Calculated properties

FrCsRb2Pt2H4 (Amm2) / PET-MAD-S 1.6 (machine-learned potential) / transverse sound velocity vt of the polycrystalline aggregate 0.998 km/s / θD from the mean sound velocity 113.4 K
ordered CsNaMg0.5Zn0.5O2 (C2, monoclinic) / MACE-MPA-0 (machine-learned potential) / transverse sound velocity vt of the polycrystalline aggregate 2.118 km/s / θD from the mean sound velocity 271.5 K
Cu2InBTe2Se2 (P1, triclinic) / PET-MAD-S 1.6 (machine-learned potential) / transverse sound velocity vt of the polycrystalline aggregate 2.193 km/s / θD from the mean sound velocity 256.2 K
Ca4PBr5 (C2/m, monoclinic) / DFT-HSE06 / transverse sound velocity vt of the polycrystalline aggregate 2.026 km/s / θD from the mean sound velocity 212.4 K
ZrWSn2Se6S2 (C2/m) / DFT-PBEsol / transverse sound velocity vt of the polycrystalline aggregate 1.696 km/s / θD from the mean sound velocity 193.3 K
VWRhAg (Pmmm, orthorhombic) / HSE12 / transverse sound velocity vt of the polycrystalline aggregate 2.898 km/s / θD from the mean sound velocity 395.8 K
KSnH (P2_1/m, monoclinic) / vdW-DF-C09 / transverse sound velocity vt of the polycrystalline aggregate 1.765 km/s / θD from the mean sound velocity 196.0 K
Al2GaPO7 (Cm, monoclinic) / SevenNet-0 (machine-learned potential) / transverse sound velocity vt of the polycrystalline aggregate 4.266 km/s / θD from the mean sound velocity 643.4 K
ordered Cu2ZnSnSe3.5S0.5 (P1, triclinic) / PET-MAD-S 1.6+D3(BJ) (machine-learned potential) / transverse sound velocity vt of the polycrystalline aggregate 2.080 km/s / θD from the mean sound velocity 246.6 K
KNaSe (F-43m, cubic) / DFT-PBEsol / transverse sound velocity vt of the polycrystalline aggregate 1.785 km/s / θD from the mean sound velocity 188.3 K
ReNiB2 (Amm2) / DFT-HSE06 / transverse sound velocity vt of the polycrystalline aggregate 3.403 km/s / θD from the mean sound velocity 545.8 K
Hf6SeS5 (P-62m, hexagonal) / PET-MAD-S 1.6 (machine-learned potential) / transverse sound velocity vt of the polycrystalline aggregate 3.152 km/s / θD from the mean sound velocity 401.9 K
Ag3TaS2Te2 (C2, monoclinic) / DFT-r2SCAN / transverse sound velocity vt of the polycrystalline aggregate 1.214 km/s / θD from the mean sound velocity 135.7 K
ordered Ba0.5Sr1.5CuO2Se (I4mm, tetragonal) / SevenNet-0 (machine-learned potential) / transverse sound velocity vt of the polycrystalline aggregate 2.330 km/s / θD from the mean sound velocity 290.7 K
HfTi3Sn8 (P422) / DFT-PBEsol / transverse sound velocity vt of the polycrystalline aggregate 1.905 km/s / θD from the mean sound velocity 225.5 K
CdHg2ZnTe4 (Amm2) / DFT-PBEsol / transverse sound velocity vt of the polycrystalline aggregate 1.497 km/s / θD from the mean sound velocity 156.5 K